First-principles data

CsNbCl6 (space group R-3m), Sn substituting for Nb, 1 in 4
functional: PBEsol
ΔE_sub: 3.76 eV